Simulation summary

Task: estimate the r2SCAN result for Cu2O:N ([N] = 10^15.1 cm⁻³, growth temperature 700 °C, anion share 1).
Answer: log10 of the p-type carrier density in 1/cm³ 19.39

Task: estimate the r2SCAN result for beryllium-doped AlSb containing 40 mol% AlAs, with a dopant concentration of 10^19.45 cm⁻³, after growth in 10^−1 bar of hydrogen at 900 °C and anion share 0.66 followed by annealing at 450 °C.
Answer: log10 of the p-type carrier density in 1/cm³ 19.45 and supersaturation expressed as a chemical potential difference -0.318 eV